Computed values

[r2SCAN+D3(BJ)-ATM] Ba2Si3O8 (P21), +0.75% biaxial strain in the (001) plane: lowest optical phonon at the zone centre (negative if imaginary) = 50.74 cm⁻¹
[MS0] Ba2CdIn7 (P-4m2) (remark: doubtful): density of states within about 0.2 eV of the Fermi level = 0.334 states/eV per atom
[r2SCAN+D3(BJ)-ATM] ScAgCu2F8 (scandium silver copper fluoride) (I-4), +1.2% biaxial strain in the (001) plane: largest spin moment on one atom = 0.765 μB, energy relative to the unstrained cell = 1.735 meV/atom, mean in-plane stress, positive in tension = 1.934 GPa
[PBEsol+D3(BJ)] Ag3NO3Se (R3c): calculated smallest direct gap = 0.692 eV